Calculated properties

A neutral missing platinum atom (v$_\text{Pt}$) (site 2 of 3) in Zn$_{4}$Pt$_{5}$Zr in P4/mmm, No. 123 (40-atom cell) was studied in r2SCAN meta-GGA, where its average outward relaxation of the first-neighbor shell around the defect equals -0.036 Å and its largest displacement of a host atom equals 0.080 Å.

A neutral missing gallium atom (v$_\text{Ga}$) (site 2 of 5) in Ga$_{12}$TiY$_{3}$ in P4/mmm, No. 123 (32-atom cell) was studied in r2SCAN meta-GGA, where its average outward relaxation of the first-neighbor shell around the defect equals -0.111 Å and its largest displacement of a host atom equals 0.561 Å.

A neutral V vacancy (site 1 of 4) in V8GaC4 in P-1 (26-atom cell) was studied in r2SCAN meta-GGA, where its average outward relaxation of the first-neighbor shell around the defect equals -0.034 Å and its largest displacement of a host atom equals 0.102 Å.

Within r2SCAN meta-GGA, neutral antisite germanium on the silicon sublattice (Ge$_\text{Si}$) in ordered Sn$_{0.125}$Ge$_{0.75}$Si$_{0.125}$ in Amm2, No. 38 (32-atom cell) is found to have an average outward relaxation of the first-neighbor shell around the defect of 0.036 Å and a largest displacement of a host atom of 0.038 Å.

Within r2SCAN meta-GGA, a neutral missing aluminum atom (v$_\text{Al}$) in AlZn$_{2}$Ba in R-3m, No. 166 (32-atom cell) is found to have an average outward relaxation of the first-neighbor shell around the defect of -0.090 Å and a largest displacement of a host atom of 0.124 Å.

A neutral missing nickel atom (v$_\text{Ni}$) (next to 10 Fe and 2 Ni) in Ni$_{3}$Fe$_{5}$ in Cmmm, No. 65 (32-atom cell) was studied in GGA-PBEsol, where its average outward relaxation of the first-neighbor shell around the defect equals -0.029 Å and its largest displacement of a host atom equals 0.094 Å.

Within r2SCAN meta-GGA, a neutral missing aluminum atom (v$_\text{Al}$) in Al$_{3}$CuLa$_{2}$ in P6$_{3}$/mmc, No. 194 (36-atom cell) is found to have an average outward relaxation of the first-neighbor shell around the defect of -0.001 Å and a largest displacement of a host atom of 0.330 Å.

A neutral missing aluminum atom (v$_\text{Al}$) in AlFeLa$_{2}$O$_{6}$ in I4/m, No. 87 (40-atom cell) was studied in GGA-PBEsol (remark: not the ground state), where its average outward relaxation of the first-neighbor shell around the defect equals 0.210 Å and its largest displacement of a host atom equals 0.261 Å.

Within r2SCAN meta-GGA, neutral antisite nickel on the germanium sublattice (Ni$_\text{Ge}$) in Heusler Ni$_{2}$LiGe (32-atom cell) is found to have an average outward relaxation of the first-neighbor shell around the defect of -0.007 Å and a largest displacement of a host atom of 0.035 Å.

Within r2SCAN meta-GGA, a neutral missing selenium atom (v$_\text{Se}$) in CoK$_{5}$SeO$_{2}$ in P4/mmm, No. 123 (36-atom cell) is found to have an average outward relaxation of the first-neighbor shell around the defect of 0.093 Å and a largest displacement of a host atom of 0.100 Å.

Neutral antisite aluminum on the platinum sublattice (Al$_\text{Pt}$) in Al$_{6}$PtBa in P4/mmm, No. 123 (32-atom cell) was studied in r2SCAN meta-GGA, where its average outward relaxation of the first-neighbor shell around the defect equals 0.125 Å and its largest displacement of a host atom equals 0.126 Å.

A neutral missing lutetium atom (v$_\text{Lu}$) in NbAlLu$_{2}$O$_{7}$ in Cm, No. 8 (33-atom cell) was studied in HSE06 hybrid DFT, where its average outward relaxation of the first-neighbor shell around the defect equals 0.212 Å and its largest displacement of a host atom equals 0.498 Å.